Au₂C₄GeHf₈Si [Imm2]
functional: LDA
remark: doubtful: it includes the strain energy of another functional's geometry
formation energy: -0.83 eV/atom

CuPdScSn [F-43m], (110) facet, 4.5 Å thick film
functional: BLYP
work function: 3.18 eV